{"formula": "6-atom niobium nucleus on clean TiN(111) (Ti-terminated)", "case": "most stable configuration found, no reaction with the surface", "xc": "DFT-PBEsol", "remark": "the same calculation in r2SCAN+rVV10 missed its lab check; includes a change of the slab's own moment; a larger cell may hold a lower, longer shape; the slab's magnetism may be an artefact", "binding energy per atom against isolated adatoms (positive if bound) [eV]": 1.10, "energy to detach one atom as an isolated adatom [eV]": 1.39}
{"formula": "a 2-atom Co cluster on Si(111), with one CH3 on each top Si atom", "case": "lowest form found, unreacted with the surface", "xc": "DFT-PBEsol", "remark": "the same calculation in r2SCAN+rVV10 missed its lab check; may include a change of the surface itself; an atom lies within the surface; the lowest form lies wholly beneath the top layer; includes the cost of raising sunken adatoms to the surface; a much lower form may have been missed; the flat form isn't level", "binding energy per atom against isolated adatoms (positive if bound) [eV]": 0.23, "energy to detach one atom as an isolated adatom [eV]": 0.46}